Simulation summary

Crystal, Symmetry, Method, Remark, Result
ZrAuGa2, P4/mmm, DFT-PBEsol, -, "orientation-averaged ρλ product 14.63 10⁻¹⁶ Ω m²; ρλ figure of merit for basal-plane transport 16.95 10⁻¹⁶ Ω m²; bulk resistivity × MFP, c direction 11.48 10⁻¹⁶ Ω m²; ν_VRH 0.313; aggregate compressional wave velocity VP 4.429 km s⁻¹; vt (polycrystal) 2.312 km s⁻¹"
Ba2CuSi, R3m, DFT-r2SCAN, doubtful: two programs disagree under PBEsol, orientation-averaged ρλ product 33.93 10⁻¹⁶ Ω m²; ρλ figure of merit for basal-plane transport 26.43 10⁻¹⁶ Ω m²